Within DFT-r2SCAN, the S dopant at a twin boundary on the (21$\bar{3}$1) plane of hcp ruthenium (interstitial solute, 1.07×10¹⁴ atoms/cm²) is found to have a smallest distance between an sulfur atom and any ruthenium atom of 2.21 Å, a Bader charge on the sulfur solute of -0.57 e and a dilation normal to the GB plane relative to the clean GB of 0.10 Å.